First-principles data

Crystal	Symmetry	System	Functional	Remark	Result
ordered Ga0.5Al0.5N	P3m1	biaxial ε∥ = +1.5%, (11-20) plane	r2SCAN	-	hole mass (harmonic mean over directions) 0.619 m_e; energy relative to the unstrained cell 6.391 meV/atom; mean in-plane stress, positive in tension 6.243 GPa
LaSnAlTiO6	F-43m	-	PBEsol	doubtful	hole mass (harmonic mean over directions) 0.841 m_e
ordered CaI0.25Br1.75	Cm	-	TPSS	-	hole mass (harmonic mean over directions) 1.637 m_e
Pb2HfTiO6	Fm-3m	+1.2% uniaxial strain along [110]	mBJ	doubtful	hole mass (harmonic mean over directions) 0.555 m_e
spinel cadmium indium oxide	Fd-3m	-	r2SCAN+D4	doubtful	hole mass (harmonic mean over directions) 3.284 m_e
CdSSe4	Pmn2_1	-	r2SCAN+D3(BJ)	-	hole mass (harmonic mean over directions) 0.537 m_e
Mg2SnGeN4	Pc	biaxial ε∥ = -1%, (001) plane	PBE	-	hole mass (harmonic mean over directions) 0.488 m_e
SnGe3Si2N8	Pm	-1.5% uniaxial strain along [100], other dimensions held	PBEsol	doubtful	hole mass (harmonic mean over directions) 1.596 m_e
SiBr4	P21/c	+0.75% uniaxial strain along [001]	r2SCAN+rVV10	-	hole mass (harmonic mean over directions) 2.390 m_e
GeSi2N4	Pm	-2% axial strain in the [001] direction	GFN1-xTB (tight binding)	-	hole mass (harmonic mean over directions) 1.914 m_e; energy relative to the unstrained cell 2.806 meV/atom; uniaxial stress, positive in tension -3.717 GPa
Sc3InAlN5	R3m	+3% biaxial strain in the (0001) plane, other dimensions held	r2SCAN	-	hole mass (harmonic mean over directions) 0.615 m_e; energy relative to the unstrained cell 31.20 meV/atom; mean in-plane stress, positive in tension 14.41 GPa
KNaGeF6	F-43m	-	PBE	doubtful	hole mass (harmonic mean over directions) 4.856 m_e
Na2TaNbO6	Fm-3m	-	LAK	doubtful	hole mass (harmonic mean over directions) 1.609 m_e
hafnium germanate	I4_1/a	-	GLLB-SC	doubtful	hole mass (harmonic mean over directions) 1.441 m_e
ordered Ge0.1Si0.9	R3m	+2% axial strain in the [1-100] direction	PBEsol	-	hole mass (harmonic mean over directions) 0.195 m_e
ordered W0.25Mo0.75S2	Pmm2	biaxial ε∥ = +2%, (010) plane	optB86b-vdW	-	hole mass (harmonic mean over directions) 0.687 m_e